{"compound": "tetragonal ScHf2Ir9", "space_group": "P4/mmm", "method": "r2SCAN meta-GGA", "unit-cell parameter a [Å]": 3.938, "unit cell dimension c [Å]": 11.80}
{"compound": "monoclinic Ca2WSeO8", "space_group": "P2/c", "method": "DFT (PBEsol)", "heat of formation [eV atom⁻¹]": -2.2}
{"compound": "BaPtZnIn", "space_group": "R3m", "system": "(11-20) surface, 4.5 Å film", "method": "HSE06 hybrid DFT", "DOS within ~0.2 eV of EF [states/eV per atom]": 0.633}
{"compound": "tetragonal Sc2HfRu3", "space_group": "P4/mmm", "system": "(101) face, 12.1 Å film", "method": "rev-vdW-DF2", "DOS within ~0.2 eV of EF [states/eV per atom]": 0.690}
{"compound": "monoclinic SrAg2Te2", "space_group": "C2/c", "system": "(001) face, 13.5 Å film", "method": "r2SCAN meta-GGA", "surface energy per unit area [J/m²]": 0.2}
{"compound": "monoclinic SrYLuF8", "space_group": "C2", "method": "HSE06 hybrid DFT", "mean Y–neighbor distance (8 nearest neighbors) [Å]": 2.263, "mean Lu–neighbor distance (8 nearest neighbors) [Å]": 2.247}
{"compound": "rhombohedral scandium(II) oxide (ScO)", "space_group": "R-3m", "system": "(11-20) face, 9.8 Å film", "method": "WC", "remark": "doubtful: it includes the strain energy of another functional's geometry", "surface energy per unit area [J/m²]": 1.3}
{"compound": "monoclinic Sn4SSe7", "space_group": "Cm", "method": "SCAN", "remark": "doubtful", "orientationally averaged effective hole mass (harmonic average) [m₀]": 0.934}